Computed values

## Bi4SiTe7 (P-3m1)
r2SCAN+D4 results
theoretical density: 7.22 g/cm3
E$_{hull}$ (compound itself excluded from the hull): 79 meV per atom

## NiAs-type BaO (P63/mmc)
r2SCAN0 results
E$_{form}$: -2.7 eV/atom
measured: BaO (rock-salt, Fm-3m): formation enthalpy = -133.4 kcal/mol (298 K)

## NiBe$_4$Al (F-43m, no. 216)
r2SCAN results
theoretical density: 3.74 g/cm3
E$_{hull}$ (compound itself excluded from the hull): -31 meV per atom
crystal binding energy relative to isolated atoms: 4.21 eV/atom
N(E$_F$): 0.21 per eV per atom

## LaGe (Cmcm, no. 63)
linear response in r2SCAN results
electron-phonon coupling constant: 0.48

## YNiC$_2$ (Amm2, no. 38)
r2SCAN results
theoretical density: 5.88 g/cm3
E$_{hull}$ (compound itself excluded from the hull): -66 meV per atom
crystal binding energy relative to isolated atoms: 6.43 eV/atom
N(E$_F$): 0.27 per eV per atom

## α-Al$_2$O$_3$ (R-3c, no. 167)
r2SCAN results
theoretical density: 3.99 g/cm3
E$_{hull}$ (compound itself excluded from the hull): -313 meV per atom
crystal binding energy relative to isolated atoms: 6.45 eV/atom
measured: density = 3.97 g/cm³ (α, theoretical density), cohesive energy = 3052 kJ/mol (α, 0 K, from formation enthalpies)

## ordered TbGe0.25Si0.75 (Pmm2)
r2SCAN results
remark: 4f levels left out
computed bandgap energy: 0.0 eV

## La$_2$ZnSb$_4$ (P-4m2, no. 115)
r2SCAN with the coupling to phonons results
electronic specific heat coefficient γ calculated with r2SCAN: 9.09 mJ/(mol K²)

## Na$_2$ZrTeO$_6$ (P2$_1$/c, no. 14)
HSE06 results
computed E$_g$^dir: 4.68 eV

## Ba4In2Te2Se5 (P4/mbm)
AMSET (on r2SCAN's bands) results
photodiode electron mobility μ$_n$: 2.3 cm² V⁻¹ s⁻¹
mobility μ$_p$ of holes in the photodiode material: 5.8 cm² V⁻¹ s⁻¹

## CaCd$_2$As$_2$ (P-3m1, no. 164), (20-21) slab
r2SCAN results
surface energy σ: 0.6 J m-2

## Tm$_2$TeO$_6$ (P4$_2$/mnm, no. 136)
HSE06 results
remark: 4f levels left out
computed E$_g$^dir: 4.69 eV
computed band gap in the presence of spin-orbit coupling: 4.69 eV